r²SCAN with HSE06 band edges run on Rb2Cd(SeO3)2 (R-3m, #166), O vacancy (VO) finished: zero-phonon line for electron capture in charge state +1 = 3.16 eV, reorganization energy for electron capture by the q = +1 defect = 0.93 eV, mean phonon energy ħω for electron capture at q = +1 = 67 meV, classical electron capture barrier for charge state +1 = 1.34 eV, PL peak position for radiative electron capture by the +1 charge state = 2.23 eV, PL band width W(300 K) for electron capture by the +1 state = 0.63 eV
r²SCAN+rVV10 run on alpha-PbO (P4/nmm), (103) surface, ending in Pb over O finished: specific surface energy = 0.40 J m-2